Computed values

compound & symmetry & theory & remark & result \\
\hline
ZrCuCsSe3 & Cmcm & r2SCAN+rVV10 & - & VB1–VB2 splitting 0.23 eV \\
AlAu6Ca & P4/mmm & DFT-r2SCAN & - & average atomic basin volume of calcium from Bader analysis 14.0 Å3; average atomic basin volume of gold from Bader analysis 23.6 Å3; average atomic basin volume of aluminum from Bader analysis 5.7 Å3 \\
Cu2Pt8Pd & C2/m & DFT-r2SCAN & - & DOS at E_F 1.14 per eV per atom \\
C12H16O7 & P-1 & r2SCAN+rVV10 shifted to the HSE06 gap & - & zero-frequency electronic refractive index 1.58; high-frequency dielectric constant ε_∞ 2.49; 589 nm refractive index 1.59; long-wavelength birefringence 0.051; Δn at 589 nm 0.052; Abbe number 62 \\
LaIrP & P213 & DFT-r2SCAN & - & Ir–P nearest-neighbor distance 2.31 Å; La–P nearest-neighbor distance 2.98 Å \\
Pb3K2F8 & C2/m & r2SCAN with spin–orbit coupling & - & spin-splitting energy ΔE (VB) 0.00 meV; spin-splitting parameter α of the valence band 0.00 eV Å; conduction-band spin splitting 0.00 meV; spin-splitting strength α in the conduction band 0.00 eV Å \\
PtSr3NaO6 & R-3c & DFT-r2SCAN & - & Pt 5d orbital occupancy per atom 7.4; barycentre of the filled part of the Pt 5d band referenced to the Fermi energy -4.40 eV; O 2p orbital occupancy per atom 5.1; barycentre of the filled part of the O 2p band referenced to the Fermi energy -2.32 eV \\
Mg2Fe3P & R-3m & DFT-r2SCAN & - & average atomic basin volume of magnesium from Bader analysis 5.6 Å3; average atomic basin volume of iron from Bader analysis 16.8 Å3; average atomic basin volume of phosphorus from Bader analysis 19.8 Å3 \\
Au5CuPd & Cmmm & DFT-r2SCAN & - & calculated VBM–CBM gap 0.0 eV \\
CeCaO2Te & I4mm & r2SCAN shifted to the HSE06 gap with spin–orbit coupling & - & zero-frequency electronic refractive index 3.28; high-frequency dielectric constant ε_∞ 10.8; 589 nm refractive index 2.36; long-wavelength birefringence 0.713; Δn at 589 nm 0.652; direct absorption edge (α = 1 μm⁻¹) 0.89 eV \\
BaInBF6 & P1 & DFT-r2SCAN & - & elastic constant C11 52.7 GPa; elastic constant C12 25.2 GPa; elastic constant C13 17.9 GPa; elastic constant C22 45.8 GPa; elastic constant C23 19.9 GPa; elastic constant C33 21.5 GPa \\
Mn8TiZr3 & P3m1 & DFT-r2SCAN & - & average atomic basin volume of zirconium from Bader analysis 15.9 Å3; average atomic basin volume of titanium from Bader analysis 12.7 Å3; average atomic basin volume of manganese from Bader analysis 16.5 Å3 \\
Ga2InAg2 & P63/mmc & DFT-r2SCAN & - & CIELAB lightness L* 92; a* value -2; colour coordinate b* -1; C* value in CIELAB color space 2 \\
ScNbSi2 & P2/c & DFT-r2SCAN & - & resistivity–mean free path product along the worst axis 32.6 ×10⁻¹⁶ Ω m² \\
CdAg3K3Br8 & R-3m & DFT-HSE06 & - & calculated smallest direct gap 3.65 eV; calculated band gap in the presence of spin-orbit coupling 3.49 eV \\
AlBa2F7 & C2/c & DFT-r2SCAN & - & Al–F nearest-neighbor distance 1.72 Å; Ba–F nearest-neighbor distance 2.66 Å \\
BeRbCl3 & Cmc21 & DFT-HSE06 & - & calculated smallest direct gap 7.07 eV; calculated band gap in the presence of spin-orbit coupling 6.91 eV \\
FeRh6Ga & C2/m & DFT-r2SCAN & - & heat of formation -0.2 eV atom⁻¹ \\
Tl3Sb2AsTe6 & C2/m & r2SCAN+rVV10 & - & average Tl Bader charge 0.42 e; average Sb Bader charge 0.65 e; average As Bader charge 0.28 e; average Te Bader charge -0.47 e \\
SnCoO3 & R3c & r2SCAN+U & - & O 2p orbital occupancy per atom 5.1; band center ε_2p − E_VBM of occupied O states -3.30 eV \\
Sn2Nb & Fddd & DFT-r2SCAN & - & real relative permittivity (n² − k²) at 633 nm 6.8; imaginary permittivity ε″ at 633 nm 21 \\
C15 Ir2Zr & - & DFT-r2SCAN & metallic, and in good metals electrons carry most of the heat & K/G 2.01; P-wave velocity V_P 5.31 km/s; transverse speed of sound 2.91 km/s; mean sound speed 3.24 km/s; Debye temperature T_D 377 K; minimum lattice contribution to the thermal conductivity 0.94 W/mK \\
AuNb6Ta5 & Immm & DFT-r2SCAN & - & real relative permittivity (n² − k²) at 633 nm -8.2; imaginary permittivity ε″ at 633 nm 24 \\
Rh3PdSr8O16 & I-4 & DFT-r2SCAN & - & volume 14 A^3/atom \\
TiWCo6 & Cmmm & DFT-r2SCAN & - & total magnetic moment per atom 0.5 μB/atom \\
In3ZnPt2Ca2 & Cm & DFT-r2SCAN & - & Fermi-level DOS projected onto Ca 3d orbitals (per eV per Ca atom) 0.32; Fermi-level DOS projected onto Pt 5d orbitals (per eV per Pt atom) 0.19; Fermi-level DOS projected onto Zn 3d orbitals (per eV per Zn atom) 0.010; Fermi-level DOS projected onto In 5s orbitals (per eV per In atom) 0.059; Fermi-level DOS projected onto In 5p orbitals (per eV per In atom) 0.52 \\
BiTlP2S7 & P21/c & DFT-r2SCAN & - & average electron effective mass 1.80 m₀ \\
InPtF6 & C2/m & r2SCAN+rVV10 shifted to the HSE06 gap & - & direct absorption edge (α = 1 μm⁻¹) 4.18 eV; calculated absorption threshold measured from the band-gap energy 1.36 eV; direct absorption edge (α = 10 μm⁻¹) 4.43 eV; absorption coefficient at 589 nm from direct transitions 0.00 per μm; theoretical maximum power conversion efficiency of a 0.5 μm thick solar cell from direct absorption 0.6 % \\
rhombohedral YOCl & - & DFT-HSE06 & - & calculated VBM–CBM gap 5.8 eV \\
RhLaP2 & R-3m & DFT-r2SCAN & - & real relative permittivity (n² − k²) at 633 nm 6.4; imaginary permittivity ε″ at 633 nm 19 \\
BiCrPaO5 & C2/c & DFT-HSE06 & - & calculated smallest direct gap 0.89 eV \\
SnIrCa4 & C2/c & DFT-r2SCAN & - & resistivity–mean free path product along the worst axis 46.0 ×10⁻¹⁶ Ω m² \\